{"compound": "Pt2Co", "space_group": "P-3m1, No. 164", "method": "r2SCAN", "shortest Co–Pt distance [Å]": 2.61}